PBE+D2 gives cubic Na₂LiAlF₆ (Fm3̄m) a calculated bandgap of 6.58 eV.
HSE06 gives a two-dimensional structure of trigonal ordered Hf₀.₇₅Ti₀.₂₅S₂ (P3̄m1) (N = 3 layers) a calculated bandgap of 1.40 eV.